Computed values

compound, system, functional, remark, closest bonding distance of adsorbate Mo to surface Ti [angstrom], closest bonding distance of adsorbate Cl to surface Ti [angstrom], closest bonding distance of adsorbate Mo to surface Si [angstrom], closest bonding distance of adsorbate O to surface Ti [angstrom], largest Δr(Mo–Cl) upon adsorption [angstrom], largest Δr(Mo–O) upon adsorption [angstrom]
clean C54-TiSi2(001) with adsorbed MoOCl4, "not dissociated, surface concentration 0.64E14 cm-2", r2SCAN+rVV10, "partly dissociated, with a bond stretched by over 18%; the thin slab distorts; the surface is metastable, as it has a lower form; at best metastable, as a reacted form is lower in r2SCAN+rVV10", 3.15, 2.35, 2.50, 1.77, 0.382, 0.318